First-principles data

Compound  Space group  Case  Method  Remark  Result
MnVSe3  Pm  neutral manganese vacancy defect, 30-atom cell  r²SCAN+rVV10  doubtful  highest spin moment of any atom 3.828 μ_B
Na2OsRuF12  C2  -  DFT (PBEsol)  -  highest spin moment of any atom 2.087 μ_B; enthalpy of mixing ΔH_mix from the P312 end members NaRuF6 and NaOsF6 -0.016 meV per atom